Calculated properties

Co<sub>2</sub>Nb<sub>10</sub>Pt<sub>3</sub> [Pnnm], point defect V<sub>Nb</sub><sup>×</sup> by DFT-r2SCAN => vacancy-induced change in total magnetic moment 0.32 μB
Ba<sub>2</sub>S<sub>3</sub>Sc [C2/m], point defect V<sub>S</sub><sup>×</sup> by r2SCAN+rVV10 => vacancy-induced change in total magnetic moment 0.08 μB
B<sub>4</sub>Be<sub>2</sub>Ir<sub>6</sub>NaSr<sub>2</sub> [Fddd], point defect V<sub>Sr</sub><sup>×</sup> by DFT-r2SCAN => vacancy-induced change in total magnetic moment 0.00 μB
Ag<sub>4</sub>La<sub>3</sub>Sn<sub>4</sub> [Immm], point defect V<sub>La</sub><sup>×</sup> by DFT-r2SCAN => vacancy-induced change in total magnetic moment 0.00 μB
Ba<sub>3</sub>LaO<sub>12</sub>Ru<sub>2</sub>Ta<sub>2</sub> [Pn-3m], point defect V<sub>O</sub><sup>×</sup> by DFT-r2SCAN => vacancy-induced change in total magnetic moment 0.00 μB
B<sub>2</sub>NiO<sub>6</sub>Th [R-3], point defect V<sub>O</sub><sup>×</sup> by r2SCAN+U => vacancy-induced change in total magnetic moment 2 μB
AlCNZr [P3m1], point defect V<sub>N</sub><sup>×</sup> by DFT-r2SCAN => vacancy-induced change in total magnetic moment 0.67 μB
Cs12Ag5BiAuTa5Te20Se4 [C2], neutral Ag vacancy by DFT-r2SCAN => vacancy-induced change in total magnetic moment 0.80 μB
Ag<sub>2</sub>S<sub>12</sub>W<sub>5</sub> [P2], point defect V<sub>W</sub><sup>×</sup> by r2SCAN+rVV10 => vacancy-induced change in total magnetic moment 0.00 μB
ScTiN [Cmmm], neutral N vacancy by DFT-r2SCAN => vacancy-induced change in total magnetic moment 0.00 μB
MgMo<sub>6</sub>Se<sub>8</sub> [P-1], point defect V<sub>Se</sub><sup>×</sup> by DFT-r2SCAN => vacancy-induced change in total magnetic moment 0.00 μB
Ca<sub>2</sub>InIr<sub>2</sub> [C2/c], point defect V<sub>Ca</sub><sup>×</sup> by DFT-r2SCAN => vacancy-induced change in total magnetic moment 2.35 μB
Al<sub>6</sub>Ir<sub>7</sub>Si<sub>8</sub> [Im-3m], point defect V<sub>Ir</sub><sup>×</sup> by DFT-r2SCAN => vacancy-induced change in total magnetic moment 0.00 μB
monoclinic O<sub>6</sub>SbScSr<sub>2</sub>, point defect V<sub>O</sub><sup>×</sup> by DFT-r2SCAN => vacancy-induced change in total magnetic moment 0.00 μB
O<sub>3</sub>ScTl [Ibca], point defect V<sub>O</sub><sup>×</sup> by DFT-r2SCAN => vacancy-induced change in total magnetic moment 0.00 μB
Co<sub>3</sub>Ga<sub>4</sub>Ni<sub>4</sub>Zn [Pmma], point defect V<sub>Co</sub><sup>×</sup> by DFT-r2SCAN => vacancy-induced change in total magnetic moment -1.59 μB
Be<sub>24</sub>C<sub>9</sub>N<sub>4</sub> [I4/m], point defect V<sub>N</sub><sup>×</sup> by DFT-r2SCAN => vacancy-induced change in total magnetic moment 0.00 μB
FeIr<sub>2</sub>Li [Fm-3m], point defect V<sub>Fe</sub><sup>×</sup> by DFT-r2SCAN => vacancy-induced change in total magnetic moment 4.81 μB
Co<sub>4</sub>Mn<sub>4</sub>Rh<sub>4</sub>Sb<sub>3</sub>Sn [P4mm], point defect V<sub>Co</sub><sup>×</sup> by DFT-r2SCAN => vacancy-induced change in total magnetic moment -2.94 μB
AgThZn [P6<sub>3</sub>/mmc], point defect V<sub>Zn</sub><sup>×</sup> by DFT-r2SCAN => vacancy-induced change in total magnetic moment 0.00 μB
Al<sub>8</sub>La<sub>5</sub>O<sub>24</sub>SrTh<sub>2</sub> [P-4m2], point defect V<sub>O</sub><sup>×</sup> by DFT-r2SCAN => vacancy-induced change in total magnetic moment 0.00 μB
Cu3PSe4 [Pmn21], neutral Cu vacancy by DFT-r2SCAN => vacancy-induced change in total magnetic moment 0.00 μB
TlCu4S3 [P4/mmm], neutral Cu vacancy by DFT-r2SCAN => vacancy-induced change in total magnetic moment 0.00 μB
Au<sub>3</sub>La<sub>4</sub>NiPb<sub>4</sub> [P-43m], point defect V<sub>Pb</sub><sup>×</sup> by DFT-r2SCAN => vacancy-induced change in total magnetic moment 0.00 μB